DFT results

AlN, C$_{\mathrm{N}}$-Sc$_{\mathrm{Al}}$ associate, charge 0, spin 1/2, about C3v symmetry, nucleus: N with 4 Al at 1.90 to 1.93 Å, 5.13 Å from the atom with the most spin / HSE06 / smallest-magnitude principal value of the ¹⁴N hyperfine tensor: 0.14 MHz / intermediate-magnitude principal value of the ¹⁴N hyperfine tensor: 0.14 MHz / principal ¹⁴N hyperfine coupling constant of largest magnitude: 0.79 MHz / core-polarization contribution to the ¹⁴N isotropic hyperfine coupling constant: -0.17 MHz